Calculated properties

Compound	System	Method	Remark	Result
non-crystalline SiO2 with 4.1 surface OH groups per square nanometer	reaction [C2H3O2]* + Hf(NEtMe)4 → NEtMe* + [C2H3O2]Hf(NEtMe)3 (Hf(NEtMe)4 = tetrakis(ethylmethylamido)hafnium) at a full inhibitor layer of acetic acid (bound by AcOH + OH* → C2H3O2* + H2O; 3.4 per nm²), A = 1.45 nm², P = 10 Pa	transition-state theory on optB88-vdW//r2SCAN+rVV10	not checked against measurements; an unconfirmed saddle; one patch of a glass that a learned potential made; the slab has a lower form; with estimated vibrations	decadic logarithm of the rate coefficient in s⁻¹ for reaction out of the adsorbed state at 250 °C 6.0
a-Si3N4 with 4.3 NH2/nm² and 4.3 NH/nm²	reaction [C5H9O2]* + MoCl5 → Cl* + [C5H9O2]MoCl4 at a full inhibitor layer of pivalic acid (bound by tBuCOOH + NH2* → C5H9O2* + NH3; 3.4 per nm²), less one molecule per cell,, A = 1.16 nm², P = 10 Pa	transition-state theory on optB88-vdW//r2SCAN+rVV10	not checked against measurements; its edge-sharing tetrahedra may be unusually reactive; one patch of a glass that a learned potential made; the slab has a lower form; with estimated vibrations	decadic logarithm of the rate coefficient in s⁻¹ for reaction out of the adsorbed state at 400 °C -8.3
clean W(110) surface	reaction Hf(OtBu)4 → Hf(OtBu)3* + OtBu* (Hf(OtBu)4 = tetrakis(tert-butoxo)hafnium), A = 1.48 nm², P = 10 Pa	transition-state theory on rev-vdW-DF2//r2SCAN+rVV10	this method missed its lab check on sticking probabilities; crowded by its periodic images; with estimated vibrations	decadic logarithm of the rate coefficient in s⁻¹ for reaction out of the adsorbed state at 250 °C 8.9
clean TiN(100) surface	reaction [C4H9S]* + Ru(EtCp)2 → EtCp* + [C4H9S]Ru(EtCp) (Ru(EtCp)2 = bis(ethylcyclopentadienyl)ruthenium) at a full inhibitor layer of butanethiol (bound by BuSH → C4H9S* + ½ H2; 5.6 per nm²), less one molecule per cell,, A = 1.78 nm², P = 10 Pa	transition-state theory on rev-vdW-DF2//r2SCAN+rVV10	not checked against measurements; from a constrained structure, not a true saddle; the reference layer relaxed to a lower form; with estimated vibrations	decadic logarithm of the rate coefficient in s⁻¹ for reaction out of the adsorbed state at 250 °C -32.9
amorphous HfO2 with 6.7 OH per nm²	reaction O-H* + Hf(MeCp)2Me2 → O-Hf(MeCp)Me2* + MeCpH (Hf(MeCp)2Me2 = dimethylbis(methylcyclopentadienyl)hafnium) at a full inhibitor layer of acetic acid (bound by AcOH + OH* → C2H3O2* + H2O; 6.7 per nm²), less one molecule per cell,, 1.19 nm² cell, gas at 10 Pa	transition-state theory on optB88-vdW//r2SCAN+rVV10	not checked against measurements; a higher saddle may lie on the way; a surface atom is drawn up, over an unknown barrier; from a constrained structure, not a true saddle; one patch of a glass that a learned potential made; the true top may be higher; with estimated vibrations	decadic logarithm of the rate coefficient in s⁻¹ for reaction out of the adsorbed state at 250 °C -9.9
clean Ru(0001) surface	reaction Hf(NMe2)4 → Hf(NMe2)3* + NMe2* (Hf(NMe2)4 = tetrakis(dimethylamido)hafnium) at a full inhibitor layer of iodoethane (bound by EtI → C2H4* + I* + ½ H2; 2.5 per nm²), A = 1.57 nm², P = 10 Pa	transition-state theory on rev-vdW-DF2//r2SCAN+rVV10	not checked against measurements; from a constrained structure, not a true saddle; the inhibitors move aside, over an unknown barrier; with estimated vibrations	decadic logarithm of the rate coefficient in s⁻¹ for reaction out of the adsorbed state at 250 °C -10.2
amorphous Ta2O5 with 4.7 OH per nm²	reaction O-H* + MoO2Cl2 → O-MoOCl2(OH)*, 1.27 nm² cell, gas at 10 Pa	transition-state theory on optB88-vdW//r2SCAN+rVV10	r2SCAN+rVV10 missed its lab check on sticking probabilities; a lower path may exist; a proton moves first, over the path's highest saddle; includes a surface proton's move; one patch of a glass that a learned potential made; other bonds change too; the slab has a lower form	decadic logarithm of the rate coefficient in s⁻¹ for reaction out of the adsorbed state at 250 °C 12.4
non-crystalline Al2O3 with 7.2 surface OH groups per square nanometer	reaction [C2H3O2]* + MoF6 → F* + [C2H3O2]MoF5* at a full inhibitor layer of acetic acid (bound by AcOH + OH* → C2H3O2* + H2O; 5.4 per nm²), less one molecule per cell,, A = 1.11 nm², P = 10 Pa	transition-state theory on optB88-vdW//r2SCAN+rVV10	not checked against measurements; from a constrained structure, not a true saddle; one patch of a glass that a learned potential made; the reference layer relaxed to a lower form; the slab has a lower form; with estimated vibrations	decadic logarithm of the rate coefficient in s⁻¹ for reaction out of the adsorbed state at 400 °C 3.9
bare Mo(110)	reaction MoO2(acac)2 → MoO2(acac)2* (between the inhibitors; MoO2(acac)2 = bis(acetylacetonato)dioxomolybdenum) at a full inhibitor layer of bis(dimethylamino)dimethylsilane (bound by SiMe2(NMe2)2 → SiC6H17N2* + ½ H2; 2.0 per nm²), 1.54 nm² cell, gas at 10 Pa	transition-state theory on optB88-vdW//r2SCAN+rVV10	not checked against measurements; from a constrained structure, not a true saddle; the adsorbed precursor is ionized, so this holds only at about one per cell; the inhibitors move aside, over an unknown barrier; the top may be a constrained point on the way into the layer; with estimated vibrations	decadic logarithm of the rate coefficient in s⁻¹ for reaction out of the adsorbed state at 250 °C -1.5